First-principles data

We ran r2SCAN on TiNiPtAl (space group F-43m) and found that its occupation n_3d per Ti atom is 2.9, its mean energy of the filled titanium 3d states measured from the Fermi level is -2.86 eV, its occupation n_3d per Ni atom is 8.9, its mean energy of the filled nickel 3d states measured from the Fermi level is -2.01 eV, its occupation n_5d per Pt atom is 8.9 and its mean energy of the filled platinum 5d states measured from the Fermi level is -4.72 eV.
We ran r2SCAN on YPd4Zn3 (space group R-3m) and found that its bare Drude plasma energy is 5.73 eV, its minimum unscreened ħω_p over polarizations is 4.40 eV, its lowest-energy plasmon is 11.15 eV, its Q_LSP (−ε′/ε″) at 633 nm is 0.86, its solar absorptance α_s (opaque) is 33 % and its VLT (10 nm film) is 40 %.